hydroxylated m-HfO2(-111) slab with 2.3 singly coordinated and 2.3 bridge-bonded OH groups per nm² of surface, surface Hf atom (bonded to 7 O; 1.6 Å below the adsorbate-free surface's top heavy atom) beside reacted SiMe3Cl (split into C3H9Si (on O) and Cl (on Hf)), coverage 0.76 × 10¹⁴ cm⁻² / PBEsol ΔSCF on r2SCAN+rVV10 geometries (remark: its lab check passed, but had no case like this; other products may be lower; less sure for a transition metal in a compound) / core-level Hf 4f7/2 binding-energy shift (relative to the substrate's own line) 0.20 eV